| Compound | Symmetry | System | Functional | Remark | Result |
|---|---|---|---|---|---|
| AgSbGa2S5 | - | 2D form, biaxial strain ε_∥ = +2% | PET-OMat-S (machine-learned potential) | - | E_strain 4.273 meV/atom; average in-plane stress σ_2D (+ tensile, − compressive) 2.384 N/m |
| trigonal Hf2Sn3S2Se8 | P3m1, #156 | +4.5% biaxial strain in (0001), no Poisson relaxation | HSE06+D3 | doubtful: two programs disagree under rev-vdW-DF2 | E_strain 42.68 meV/atom |
| orthorhombic TiNbRu2Co2 | Imm2, #44 | (010) biaxial strain, ε = +0.75% | MACE-MPA-0 (machine-learned potential) | - | E_strain 1.445 meV/atom; ⟨σ_∥⟩ (tension positive) 2.171 GPa |
| RhSn | Pnma | -2.4% biaxial strain in the (100) plane | SevenNet-l3i5 (machine-learned potential) | doubtful: it relaxed to a cell whose proportions differ from the given one's by over 8% | E_strain 6.699 meV/atom; ⟨σ_∥⟩ (tension positive) -2.309 GPa |
| tetragonal Ag2CuInS4 | I-42m, #121 | (001) biaxial strain, ε = +1.6% | GGA-PBEsol | - | E_strain 1.597 meV/atom; ⟨σ_∥⟩ (tension positive) 0.724 GPa |
| monoclinic Ba3In2As2P2 | Cm, #8 | (001) biaxial strain, ε = -1.5% | GGA-PBEsol | - | E_strain 3.505 meV/atom; ⟨σ_∥⟩ (tension positive) -1.232 GPa |
| Zn2SiO4-V | - | (001) biaxial strain, ε = +3% | PET-OMAD-S (machine-learned potential) | - | E_strain 12.66 meV/atom; ⟨σ_∥⟩ (tension positive) 6.209 GPa |
| Zn4Hg3Se3Te4 | R3m | -2% biaxial strain in the (0001) plane | GGA-PBEsol | - | E_strain 6.159 meV/atom; ⟨σ_∥⟩ (tension positive) -1.712 GPa |
| orthorhombic LaTaO4 | - | uniaxially strained by -1.5% along [100] | r²SCAN | - | E_strain 3.202 meV/atom; uniaxial stress (tension positive) -4.809 GPa |
| N-Nb2O5 | C2/m, #12 | (001) biaxial strain, ε = -3.6% | r²SCAN+D3(BJ)-ATM | doubtful: the cell isn't fully relaxed | E_strain 43.47 meV/atom; ⟨σ_∥⟩ (tension positive) -13.64 GPa |
| trigonal CaZrSeO6 | P312, #149 | (11-20) biaxial strain, ε = -1.6% | PET-OMAD-S+D3(BJ) (machine-learned potential) | - | E_strain 3.214 meV/atom; ⟨σ_∥⟩ (tension positive) -2.681 GPa |
| CdI2-type SiS2 | - | strained +6.75% in shear between [0001] and [11-20] | r²SCAN+D3(BJ) | - | E_strain 2.677 meV/atom; shear stress τ 0.688 GPa |
| rhombohedral LuSiO | R-3m, #166 | strained +3.38% in shear between [11-20] and [1-100] | WC | - | E_strain 3.731 meV/atom; shear stress τ 2.213 GPa |
| hexagonal LiO | P6_3/mmc, #194 | (10-10) biaxial strain, ε = -3% | r²SCAN | - | E_strain 10.98 meV/atom; ⟨σ_∥⟩ (tension positive) -7.027 GPa |
| orthorhombic Ba3ZrTi2O9 | Pmm2, #25 | (010) biaxial strain, ε = +2% | MACE-MPA-0 (machine-learned potential) | - | E_strain 6.947 meV/atom; ⟨σ_∥⟩ (tension positive) 3.741 GPa |
| rhombohedral Ga7P5Sb2 | R3m, #160 | +1.5% biaxial strain in (10-10), no Poisson relaxation | GGA-PBEsol | - | E_strain 4.623 meV/atom; ⟨σ_∥⟩ (tension positive) 2.372 GPa |
| monoclinic Hf2ZrTiN4 | C2/m, #12 | (100) biaxial strain, ε = +3% | PET-MAD-S 1.6 (machine-learned potential) | - | E_strain 22.69 meV/atom; ⟨σ_∥⟩ (tension positive) 10.65 GPa |
| NiAs-type ScTe | - | (10-10) biaxial strain, ε = -0.5% | SevenNet-0 (machine-learned potential) | - | E_strain 0.313 meV/atom; ⟨σ_∥⟩ (tension positive) -0.393 GPa |
| trigonal Cd4Zn4Se7Te | P3m1, #156 | strained +2.25% in shear between [11-20] and [0001] | Stillinger-Weber (force field) | - | E_strain 0.915 meV/atom; shear stress τ 0.514 GPa |
| Pb2CdSn2S5 | R-3m | +0.5% biaxial strain in the (0001) plane | GGA-PBEsol | - | E_strain 0.202 meV/atom; ⟨σ_∥⟩ (tension positive) 0.444 GPa |
| monoclinic V2Au | C2/m, #12 | (100) biaxial strain, ε = -0.5% | SevenNet-0 (machine-learned potential) | - | E_strain 0.284 meV/atom; ⟨σ_∥⟩ (tension positive) -0.623 GPa |
| MoPt4 | I4/m | -1.2% biaxial strain in the (001) plane | MEAM (force field) | - | E_strain 4.011 meV/atom; ⟨σ_∥⟩ (tension positive) -3.720 GPa |
| Cd6S2Se3Te | Pm | +0.8% uniaxial strain along [001] | GGA-PBEsol | - | E_strain 0.270 meV/atom; uniaxial stress (tension positive) 0.478 GPa |
| rhombohedral Mg5SSeTe3 | R3m, #160 | uniaxially strained by -2.4% along [1-100] | MACE-MPA-0+D3(BJ) (machine-learned potential) | - | E_strain 2.163 meV/atom; uniaxial stress (tension positive) -0.933 GPa |